r2SCAN+rVV10 with HSE06 band edges predicts that an iodine vacancy defect (Vac_I) in thulium oxyiodide (space group P4/nmm) has a ZPL energy for hole capture by the 0 charge state of 3.26 eV, a Franck–Condon relaxation energy on hole trapping by the 0 charge state of 0.67 eV, a mean phonon energy ħω for hole capture at q = 0 of 41 meV, a Huang–Rhys factor S (lower bound, hole capture, q = 0) of 16.3, a classical hole capture barrier from the configuration coordinate diagram (initial charge 0) of 2.48 eV and an emission peak energy for radiative hole capture in charge state 0 of 2.58 eV.
r2SCAN with HSE06 band edges predicts that Cl on O's site in As2O5 (space group P212121) (site 4a at 0.21 0.22 0.25, in equilibrium with the phases into which the crystal would decompose) has an E_form at the VBM (q = +1) of 0.00 eV and an E_form at the VBM (q = -1) of 6.43 eV.
HSE predicts that N on S's site in SrGaAlS4 (space group P4/nbm) has an ε(3+/2+) − Ev of 0.41 eV, an Ec − ε(3+/2+) of 3.33 eV, an ε(2+/+) − Ev of 0.74 eV, an Ec − ε(2+/+) of 3.01 eV, an ε(+/0) − Ev of 0.80 eV and an Ec − ε(+/0) of 2.95 eV.
r2SCAN with HSE06 band edges gives the strontium self-interstitial (Srᵢ) in O₈Sr₆Zr (space group Fm-3m) (Δμ at the growth limit of lowest defect ΔHf) an E_form (EF at midgap) of -2.33 eV.